Calculated properties

formula	space group	case	method	remark	log10 of the equilibrium association constant K = [XY]/([X][Y]) in dilute solution at 100 °C (pair and free-solute concentrations per host atom)	log10 of the equilibrium association constant K = [XY]/([X][Y]) in dilute solution at 400 °C (pair and free-solute concentrations per host atom)
cubic molybdenum (Mo)	Im$\bar{3}$m, No. 229	substitutional Cl-S pair (both on Mo sites), 108-atom host supercell	PBEsol on rescaled r2SCAN geometries	not checked against measurements; the two sharing one site, which wasn't tried, may be lower; only an order of magnitude, with no vibrational entropy	9.0	4.9